Formula & System & Theory & Remark & Log10 of the uptake rate on TiN(100) over that on Si3N4 (150 °C) & Log10 of the uptake rate on TiN(100) over that on Si3N4 (250 °C) & Log10 of the uptake rate on TiN(100) over that on Si3N4 (350 °C) \\
\hline
adsorbate-free TiN(100) versus a-Si$_3$N$_4$ with coverages of 4.3 NH$_2$ nm⁻² and 4.3 NH nm⁻² & initial uptake of bis(N,N'-diisopropylacetamidinato)cobalt with no inhibitor, partial pressure of the precursor: 10 Pa & transition-state theory on optB88-vdW//r²SCAN+rVV10 (no better than guessing on published processes) & r2SCAN+rVV10 missed its lab check on sticking probabilities; first steps on ideal surfaces, not a film's selectivity; one patch of a glass that a learned potential made; the slab has a lower form; this approach missed its lab check on selectivity; uptake on Si3N4 may be too high; uptake on TiN(100) may be too high & 0.8 & 1.1 & 1.5 \\